Calculated properties

| Formula | Space group | Case | Theory | Computed band gap [eV] |
|---|---|---|---|---|
| Al4InP2Sb3 | Imm2, #44 | uniaxial [001] strain of +1.5%, laterally clamped | HSE | 1.38 |